DFT results

Ta2NbSi6(001) in No. 21, 19.7 Å thick film; rev-vdW-DF2; density of states within about 0.2 eV of the Fermi energy: 0.557 states/eV per atom
CdZnTe2 in I-42d; PBE; formation enthalpy: -0.37 eV atom⁻¹
YCo3B2 in No. 191; PBE; density of states within about 0.4 eV of the Fermi energy: 0.594 states/eV per atom
C38-type manganese aluminum germanide(001), 5.8 Å thick film; PBEsol; mean nearest-neighbour distance: 2.599 Å; distance between the top and bottom atomic planes of the slab: 3.654 Å; smallest interatomic separation: 2.571 Å